Computed values

Sr3AsBr3 [Pm-3m], on the lattice of Sr3SbBr3; r²SCAN+SOC; computed band gap: 1.98 eV
Li₂CuGaF₆ [No. 12]; r²SCAN; mean electronic relative permittivity: 2.271; long-wavelength refractive index (mean over directions): 1.507
LuScB₂O₆ [No. 148], -0.5% uniaxial strain along [0001]; HSE; computed smallest direct gap: 6.597 eV; energy relative to the unstrained cell: 0.120 meV/atom; uniaxial stress, positive in tension: -0.710 GPa
PtSeSO8 [Cm], -1.6% biaxial strain in the (010) plane; HSE06+D3(BJ); computed smallest direct gap: 3.739 eV